Q: What does r2SCAN give for a dilute Rh solute in V5SiC2 (space group I4/mcm)?
A: The heat of solution of Rh is 0.86 eV, the heat of solution of Rh at saturation is 1.74 eV and the change of volume by one atom of Rh is 4.0 Å³.

Q: What does r2SCAN give for a dilute Rh impurity in V9Fe3Ga4 (space group Pm)?
A: The heat of solution of Rh is -1.42 eV, the heat of solution of Rh at saturation is -0.21 eV and the change of volume by one atom of Rh is 1.9 Å³.